Calculations on Ir3 Mo2 Zn1 (P4/mmm, tetragonal) with DFT (r2SCAN) yield a ħω_p of 6.42 eV, an RMS Fermi velocity of 6.79 ×10⁵ m/s, a figure of merit ρ0λ of 8.64 ×10⁻¹⁶ Ω m², a minimum unscreened plasma frequency of 5.24 eV, a max. plasma freq. of 6.93 eV and a ρλ product along the best axis of 7.37 ×10⁻¹⁶ Ω m². With DFT (r2SCAN), we obtain for La1 Mg1 Zn4 (P6/mmm, hexagonal) a ħω_p of 4.71 eV, an RMS Fermi velocity of 5.40 ×10⁵ m/s, a figure of merit ρ0λ of 13.4 ×10⁻¹⁶ Ω m², a minimum unscreened plasma frequency of 3.61 eV, a max. plasma freq. of 5.17 eV and a ρλ product along the best axis of 11.5 ×10⁻¹⁶ Ω m².